Calculated properties

According to PBEsol ΔSCF on r2SCAN+rVV10 geometries, an O atom (bonded to C, and to Si of the surface; O-C 1.20 Å, O-surface Si 1.95 Å) of intact adsorbed Cr(CO)6 on pristine p(2×2)-reconstructed Si(100) with buckled dimers (coverage 0.85 per nm²) (remark: its lab check passed, but had no case like this; less sure, as electrons probably drifted into a level that the hole pulls down) has an O 1s binding energy (referenced to the vacuum level of the adsorbate-free surface, calibrated to one measured line) of 538.73 eV.
At the HSE06 + Boltzmann transport with a constant mean free path level, H-phase AlCTi2 (r2SCAN structure) (remark: the same calculation in r2SCAN missed its lab check; so anisotropic that a polycrystal's value can lie far from the mean) shows an apparent carrier concentration from the magnitude of the mean Hall coefficient at 295 K of 4.33 ×10²² cm⁻³ and a Hall-effect mobility at 295 K per nm of carrier mean free path of 0.860 cm²/Vs.